Computed values

* cubic Y2O3 in Ia-3, cubic, diffusion of interstitial Ru, path: the lowest for long-range travel, charge +2: GGA-PBEsol (remark: a change of spin could lower the barrier; the supercell may bias an open shell's anisotropy; not checked against measurements) strain derivative of the migration barrier for biaxial strain in the (001) plane (tensile positive), minimum over orientations -184 meV/%, maximum ∂E_m/∂ε_biax over orientations, (001) plane, tensile strain positive 108 meV/%, minimum strain derivative of the migration barrier over orientations, uniaxial stress along [110] (tensile strain positive) -159 meV/%, largest (most positive) strain coefficient of the migration energy among orientations, under uniaxial tension along [110] 94 meV/%
* wurtzite BeO, diffusion of interstitial Cr, path: the lowest for long-range travel within one plane, charge +3: HSE (remark: a rival form or path lies close; the supercell may bias an open shell's anisotropy; not checked against measurements) slope of migration energy vs. tensile biaxial strain in the (001) plane 22 meV/%, minimum strain derivative of the migration barrier over orientations, uniaxial stress along [100] (tensile strain positive) -28 meV/%, largest (most positive) strain coefficient of the migration energy among orientations, under uniaxial tension along [100] 29 meV/%
* monoclinic ZrO2 in P2_1/c, monoclinic, diffusion of interstitial Co, path: the lowest for long-range travel within one plane, charge +3: GGA-PBEsol (remark: a change of spin could lower the barrier; a rival form or path lies close; the supercell may bias an open shell's anisotropy; not checked against measurements) slope of migration energy vs. tensile biaxial strain in the (001) plane -24 meV/%, dE_m/dε (uniaxial stress ∥ [100], tensile ε > 0) -63 meV/%